LAK on r²SCAN geometries predicts that a Ga atom (bonded to 4 O; 3.38 Å from the defect) at an O vacancy holding one H (charge +1; as H on metal; the missing O was bonded to 1 Ga and 3 Zn; nearest metals Ga at 1.8 Å, Zn at 2.1 Å, Zn at 2.3 Å, Zn at 2.8 Å and Zn at 2.9 Å) in amorphous phase of InGaZnO4 (270 K/ps quench) (remark: such values missed their lab check; a learned potential made the glass) has a C_Q(⁷¹Ga) of -14.8 MHz.
r²SCAN predicts that a Ga atom (bonded to 4 O at 1.83 to 1.87 Å) in amorphous In-Ga-Zn oxide (In:Ga:Zn = 1:3:2) (defect-free, quenched sample 3) (remark: such values missed their lab check; a learned potential made the glass; the sign means little, as η is near 1) has a C_Q(⁷¹Ga) of -14.2 MHz and an EFG asymmetry parameter η of 0.98.
r²SCAN predicts that a Ga atom (bonded to 5 O at 1.85 to 2.07 Å) (the higher in coupling of 2 such) in amorphous In-Ga-O with In:Ga = 1:5 (quenched sample no. 1, free of defects) (remark: such values missed their lab check; a learned potential made the glass) has a C_Q(⁷¹Ga) of -21.6 MHz and an EFG asymmetry parameter η of 0.19.
r²SCAN gives a Ga atom (bonded to 4 O; 3.97 Å from the defect) (the lower in coupling of 2 such) at an O vacancy holding one H (charge -1; as H on metal; the missing O was bonded to 4 Zn; nearest metals Zn at 1.5 Å, Zn at 1.7 Å, In at 2.1 Å, Zn at 2.7 Å and Zn at 3.3 Å) in amorphous oxide with a metal composition of In:Ga:Zn = 1:1:4 (remark: such values missed their lab check; a learned potential made the glass; it may ionize in a larger cell; metals trap two of the electrons, and in HSE06 such forms are almost never as stable as charge +1) a C_Q(⁷¹Ga) of 8.9 MHz and an EFG asymmetry parameter η of 0.85.